Simulation summary

Formula  Symmetry  Case  Method  Remark  dE_f/dε_∥ ((001) biaxial strain, tension positive, charge state +1, EF = E_VBM) [meV/%]  Rate of change of formation energy with axial tensile strain, stress applied along [100] only, charge +1, electron chemical potential at the valence band maximum [meV/%]
InGaZnO4  P2/m  (W_In + N_O) complex, ordered cation arrangement, most stable geometry at each charge q  HSE06  the supercell may bias an open shell's anisotropy; not checked against measurements  144  49